Simulation summary

[r2SCAN] GaAs (F-43m, No. 216), interstitial beryllium at the 30° Shockley partial with an gallium core, Burgers vector 1/6⟨112⟩, line along ⟨110⟩, glide plane (111), core structure: glide set, with its core atoms paired along the line, one defect per 16.0 Å of line: nearest-neighbor distance of Be at the dislocation core, charge state +2 = 2.19 angstrom, Löwdin Q(Be), core site, charge state +2 = 1.34 e, separation between the most favourable binding site and the centre of the dislocation core in charge state +2 = 0.8 angstrom, excess Voronoi cell volume in the defect-free core at its preferred segregation site (charge state +2) = 1.5 %
[r2SCAN] SiC (F-43m, No. 216), Be_Si at the C core of the 90° Shockley partial dislocation, Burgers vector 1/6⟨112⟩, line along ⟨110⟩, glide plane (111), core structure: glide set, with the double-period reconstruction, one defect per 12.3 Å of line: nearest-neighbor distance of Be at the dislocation core, charge state 0 = 1.72 angstrom, Löwdin Q(Be), core site, charge state 0 = 1.50 e, separation between the most favourable binding site and the centre of the dislocation core in charge state 0 = 2.3 angstrom, excess Voronoi cell volume in the defect-free core at its preferred segregation site (charge state 0) = -1.2 %
[r2SCAN] Si (Fd-3m, No. 227), Si-site Be at a full 60° dislocation, Burgers vector 1/2⟨110⟩, line along ⟨110⟩, glide plane (111), core structure: glide set, with a 5/7 ring and its core atoms paired along the line, one defect per 15.4 Å of line: nearest-neighbor distance of Be at the dislocation core, charge state 0 = 2.15 angstrom, Löwdin Q(Be), core site, charge state 0 = 1.35 e, separation between the most favourable binding site and the centre of the dislocation core in charge state 0 = 2.6 angstrom, excess Voronoi cell volume in the defect-free core at its preferred segregation site (charge state 0) = -0.3 %